[r²SCAN] Mn4ZnGa3 (C2): G = 40 GPa, Young's modulus (Y) = 101 GPa
[r²SCAN] lanthanum aluminium oxide (P-1, #2): G = 44 GPa, Young's modulus (Y) = 116 GPa
[r²SCAN] Ni1 Pd1 Si1 (P-62m, #189): G = 71 GPa, Young's modulus (Y) = 191 GPa
[r²SCAN+rVV10] Au1 Sb1 Sr1 (P63/mmc, #194): G = 33 GPa, Young's modulus (Y) = 83 GPa
[r²SCAN] Mn3 Mo2 Si1 (P63/mmc, #194): G = 123 GPa, Young's modulus (Y) = 303 GPa
[r²SCAN] Ni1 Pd6 Sb1 (Fm-3m, #225): G = 46 GPa, Young's modulus (Y) = 127 GPa
[r²SCAN+rVV10] (KrF2)2·HF (Cm): G = 8 GPa, Young's modulus (Y) = 21 GPa
[r²SCAN] Al6 Fe5 (Immm, #71): G = 79 GPa, Young's modulus (Y) = 198 GPa